Simulation summary

| formula | case | functional | remark | result |
|---|---|---|---|---|
| α-Al2O3 | complex formed by a F atom occupying an O lattice site and a N atom occupying an O lattice site (F_O–N_O), q = -1, S = 1/2, approximately C1 symmetry | r2SCAN on HSE06 geometries | this charge is never the stable one | sum of Al atomic spin populations 0.51 electrons; sum of F atomic spin populations 0.14 electrons; sum of N atomic spin populations 0.02 electrons; sum of O atomic spin populations 0.33 electrons |
| AlN | complex formed by an Y atom occupying an Al lattice site and the Al vacancy (Y_Al–V_Al), defect charge -1, total spin 1, approximate point group Cs | PBEsol on HSE06 geometries | - | sum of Al atomic spin populations 0.05 electrons; sum of N atomic spin populations 1.94 electrons; sum of Y atomic spin populations 0.01 electrons |